DFT results

ZrHf₂Ca₃Sb₆ in Cm, #8 | DFT-r2SCAN | DOS within ~0.4 eV of EF 0.261 states/eV per atom | largest normal-mode wavenumber at the simulation cell's Brillouin-zone center 194.2 cm^-1 | mixing energy relative to CaZrSb₂ and CaHfSb₂ in the R3m structure 0.120 meV/atom
AuSrSi₃ in Fmm2, #42 | DFT-r2SCAN | DOS within ~0.4 eV of EF 0.234 states/eV per atom